First-principles data

We ran r2SCAN on r2SCAN+rVV10 geometries on a surface Ti atom (bonded to 5 O, and to N of the adsorbate; 0.8 Å below the adsorbate-free surface's top heavy atom) beside intact adsorbed N2O on clean (101)-oriented anatase-type TiO2 surface (coverage 0.86 × 10¹⁴ cm⁻²) and found that its Q_Bader of Ti (ground state) is 2.28 e and its q_Bader(Ti) with the core hole (hole charge included) is 2.09 e.